First-principles data

With r2SCAN+U, we obtain for Mo₆Fe₆LaSr₁₁O₃₆ (P1, #1) a hole mass (along a) of 0.76 m_e.
Calculations on Bi₄Pt₃Ce₃ (I4̄3d, #220) with r2SCAN+rVV10 yield a density of 12.1 g/cm³.
With r²SCAN, we obtain for Pt2CuGa3 (R-3c) an electrons per atom (filled shells, Ga 4p) of 2.0 and a band centre from the Fermi level (filled shells, Ga 4p) of -3.87 eV.
Calculations on Zr₂NiBaN₄ (Cmcm, #63) with r²SCAN yield a mean Bader charge (Ba) of 1.37 e, a mean Bader charge (Ni) of 0.77 e, a mean Bader charge (Zr) of 2.30 e and a mean Bader charge (N) of -1.69 e.
With r²SCAN, we obtain for NbZrGe₂Sb₂ (P4mm, #99) an interband ε2 (3 eV) of 24 and an interband ε2 (5 eV) of 17.
With r²SCAN, we obtain for Rh₃Fr₂O₄ (Fmmm, #69) a reflectance (450 nm) of 8 %, a reflectance (550 nm) of 27 %, a reflectance (633 nm) of 35 % and a reflectance (650 nm) of 35 %.
Calculations on Y4C2PH (Cmcm) with r²SCAN yield a theoretical band gap of 0.00 eV.
Calculations on AlInNi₂Co₂Mn₂ (P4̄m2, #115) with r²SCAN yield a reflectance (450 nm) of 40 %, a reflectance (550 nm) of 52 %, a reflectance (633 nm) of 55 % and a reflectance (650 nm) of 54 %.
With r²SCAN, we obtain for InPtCa (Pnma, #62) an elastic constant (C44) of 45.2 GPa, an elastic constant (C55) of 26.1 GPa and an elastic constant (C66) of 30.3 GPa.
Calculations on Ir₅Ti₄Ca (P4/mmm, #123) with r²SCAN yield an interband ε2 (0.5 eV) of 83, an interband ε2 (0.75 eV) of 36, an interband ε2 (1 eV) of 26, an interband ε2 (1.25 eV) of 21, an interband ε2 (1.5 eV) of 20 and an interband ε2 (2 eV) of 28.
With r2SCAN+rVV10, we obtain for Tl4PoSe4 (C2/m) a states at Fermi level with spin-orbit coupling of 0.04 per eV per atom.
With r2SCAN+rVV10 shifted to the HSE06 gap, we obtain for SnAg₂SrSe₂S₂ (C2, #5) a refractive index at long wavelengths of 2.61, an electronic permittivity of 6.82, a refractive index at 589 nm of 2.92, a birefringence at long wavelengths of 0.245, a birefringence at 589 nm of 0.394 and an onset of direct absorption at 1 per μm of 2.08 eV.
Calculations on L12 Pt₃Er with r²SCAN yield an electrons per atom (filled shells, Er 5d) of 2.3, a band centre from the Fermi level (filled shells, Er 5d) of -3.44 eV, an electrons per atom (filled shells, Pt 5d) of 9.0 and a band centre from the Fermi level (filled shells, Pt 5d) of -3.09 eV.
Calculations on Pu₂NiO₈ (C2/m, #12) with r2SCAN+U yield a field gradient Vzz (Ni) of -4.29 ×10²¹ V/m², a field gradient's asymmetry (Ni) of 0.10, a quadrupole coupling size (Ni) of 16.8 MHz and a highest NQR line (Ni) of 8.41 MHz.
Calculations on ZnAuPdSr (R3m, #160) with r²SCAN yield a quadrupole coupling size (Pd) of 98.4 MHz, a highest NQR line (Pd) of 29.5 MHz, a field gradient Vzz (Zn) of 7.11 ×10²¹ V/m², a field gradient's asymmetry (Zn) of 0.00, a quadrupole coupling size (Zn) of 21.0 MHz and a highest NQR line (Zn) of 6.29 MHz.
With r2SCAN shifted to the HSE06 gap, we obtain for BaYAuS3 (Cmcm) a theoretical onset above band gap of 0.30 eV, an onset of direct absorption at 10 per μm of 3.54 eV, a direct absorption at 589 nm of 0.00 per μm and an efficiency of an ideal solar cell 0.5 μm thick by direct absorption of 6.5 %.
Calculations on RhCa₂Si₂ (C2/m, #12) with r²SCAN yield a bulk modulus of 68 GPa.
With r²SCAN, we obtain for SnAg₂BaGe (I4mm, #107) a states at Fermi level with spin-orbit coupling of 0.35 per eV per atom.
With r²SCAN, we obtain for V₂ZrRaO₈ (P3̄m1, #164) a r2SCAN gap without the coupling of 3.44 eV.
With r²SCAN, we obtain for Ir₂Zr₂Ge (C2/c, #15) a permittivity at 633 nm (ε1) of 4.3 and a permittivity at 633 nm (ε2) of 22.
With r²SCAN, we obtain for In₉Sc₂Sr (P4/mmm, #123) a resistivity times mean free path along worst axis of 14.3 ×10⁻¹⁶ Ω m².
With r2SCAN+rVV10, we obtain for InLaBaSe₄ (P2₁/m, #11) a band centre from the valence band top (filled shells, In 5s) of -6.60 eV, an electrons per atom (filled shells, In 5p) of 1.8, an electrons per atom (filled shells, Se 4p) of 4.8 and a band centre from the valence band top (filled shells, Se 4p) of -2.01 eV.
Calculations on TaMg₂N₃ (Cmc2₁, #36) with r²SCAN yield a theoretical least direct gap with spin-orbit coupling of 3.52 eV.
Calculations on Rb₂Fr₃AtO₆ (C2/m, #12) with r2SCAN+SOC yield a valence spin splitting of 0.00 meV, a valence spin splitting coefficient α of 0.00 eV Å, a conduction spin splitting of 0.00 meV and a conduction spin splitting coefficient α of 0.00 eV Å.
Calculations on InY₂Ge₂ (P4/mbm, #127) with r²SCAN yield a colour CIELAB (L*) of 77, a colour CIELAB (a*) of 5, a colour CIELAB (b*) of -2 and a colour CIELAB (C*) of 6.
With r²SCAN, we obtain for Rh₂TiHf (P4/mmm, #123) a mean Bader basin volume (Hf) of 13.9 Å³, a mean Bader basin volume (Ti) of 9.2 Å³ and a mean Bader basin volume (Rh) of 20.2 Å³.
With r²SCAN, we obtain for GaZn₂Sc₂ (P4/mbm, #127) a formation energy of -0.45 eV per atom.
Calculations on IrLaNa₂O₆ (P2₁/c, #14) with r²SCAN yield a nearest neighbours (Ir–O) of 1.89 Å, a nearest neighbours (La–O) of 2.34 Å and a nearest neighbours (Na–O) of 2.36 Å.
Calculations on HfRhAu2 (P4/nmm) with r²SCAN yield a reflectance (450 nm) of 52 %, a reflectance (550 nm) of 48 %, a reflectance (633 nm) of 45 % and a reflectance (650 nm) of 45 %.
Calculations on Mo₂W (I4/mmm, #139) with r²SCAN yield a plasma frequency of 7.73 eV, a rms Fermi velocity of 8.61 ×10⁵ m/s, a resistivity times mean free path of 7.46 ×10⁻¹⁶ Ω m², a lowest plasma frequency of 7.61 eV, a highest plasma frequency of 7.97 eV and a resistivity times mean free path along best axis of 6.79 ×10⁻¹⁶ Ω m².
Calculations on C9H27Si3Sn (R32) with r2SCAN+rVV10 yield an electrons per atom (filled shells, Sn 5s) of 1.3, a band centre from the valence band top (filled shells, Sn 5s) of -6.21 eV, an electrons per atom (filled shells, Sn 5p) of 2.8, a band centre from the valence band top (filled shells, Sn 5p) of -0.95 eV, an electrons per atom (filled shells, Si 3p) of 2.1 and an electrons per atom (filled shells, C 2p) of 3.7.
Calculations on Pd₉Fe₂Mg (P4/mmm, #123) with r²SCAN yield a bulk modulus of 168 GPa.